Computed values

Compound  Symmetry  Method  Result
Ti6WGa5  C2/m  r2SCAN  Ti 3d orbital occupancy per atom 2.9; occupied Ti 3d band center relative to the Fermi level -1.62 eV; W 5d orbital occupancy per atom 5.1; occupied W 5d band center relative to the Fermi level -1.99 eV; Ga 4s orbital occupancy per atom 1.1; occupied Ga 4s band center relative to the Fermi level -7.01 eV
K3TlTh2S6  C2/m  r2SCAN+rVV10  Th 5f orbital occupancy per atom 0.6; occupied Th 5f band center relative to the valence band maximum -1.82 eV; S 3p orbital occupancy per atom 4.8; occupied S 3p band center relative to the valence band maximum -2.15 eV
Ti2GaC  R-3m  r2SCAN  Ti 3d orbital occupancy per atom 2.8; occupied Ti 3d band center relative to the Fermi level -2.42 eV; Ga 4s orbital occupancy per atom 1.2; occupied Ga 4s band center relative to the Fermi level -6.04 eV; Ga 4p orbital occupancy per atom 2.3; occupied Ga 4p band center relative to the Fermi level -2.62 eV
Sc4Mg3In2  P-3m1  r2SCAN  Sc 3d orbital occupancy per atom 1.9; occupied Sc 3d band center relative to the Fermi level -1.23 eV; In 5s orbital occupancy per atom 1.4; occupied In 5s band center relative to the Fermi level -5.94 eV; In 5p orbital occupancy per atom 3.2; occupied In 5p band center relative to the Fermi level -2.16 eV
Ca2AcPaSb4  P2/m  r2SCAN+rVV10  Ac 6d orbital occupancy per atom 2.1; Ac 5f orbital occupancy per atom 0.4; occupied Ac 5f band center relative to the valence band maximum -2.40 eV; Pa 6d orbital occupancy per atom 2.9; Pa 5f orbital occupancy per atom 1.6; occupied Pa 5f band center relative to the valence band maximum -0.91 eV
ScIr2Ga  P4/mmm  r2SCAN  Ga 4p orbital occupancy per atom 2.3; occupied Ga 4p band center relative to the Fermi level -4.98 eV
RaFeO3  R3m  r2SCAN+U  Fe 3d orbital occupancy per atom 5.7; occupied Fe 3d band center relative to the valence band maximum -5.10 eV; O 2p orbital occupancy per atom 5.1; occupied O 2p band center relative to the valence band maximum -1.96 eV
C15H14ClCuN3O6  P-1  r2SCAN+rVV10  N 2p orbital occupancy per atom 2.8; occupied N 2p band center relative to the valence band maximum -6.65 eV; H 1s orbital occupancy per atom 0.6; occupied H 1s band center relative to the valence band maximum -5.83 eV; Cu 3d orbital occupancy per atom 9.2; occupied Cu 3d band center relative to the valence band maximum -2.42 eV
Ca12P5N2  C2/m  r2SCAN+rVV10  P 3p orbital occupancy per atom 4.9; occupied P 3p band center relative to the Fermi level -2.71 eV; N 2p orbital occupancy per atom 4.9; occupied N 2p band center relative to the Fermi level -2.65 eV
LaIrSi  P63/mmc  r2SCAN  Si 3p orbital occupancy per atom 2.8; occupied Si 3p band center relative to the Fermi level -3.33 eV
KMnH2BP2O9  P21/c  r2SCAN+U  K 3p orbital occupancy per atom 6.0; occupied K 3p band center relative to the valence band maximum -12.16 eV; Mn 3d orbital occupancy per atom 5.2; occupied Mn 3d band center relative to the valence band maximum -1.84 eV; H 1s orbital occupancy per atom 0.4; occupied H 1s band center relative to the valence band maximum -8.24 eV
ZrTi2Cu  P4/mmm  r2SCAN  Zr 4d orbital occupancy per atom 3.3; occupied Zr 4d band center relative to the Fermi level -1.50 eV; Ti 3d orbital occupancy per atom 2.9; occupied Ti 3d band center relative to the Fermi level -1.40 eV; Cu 3d orbital occupancy per atom 9.6; occupied Cu 3d band center relative to the Fermi level -3.58 eV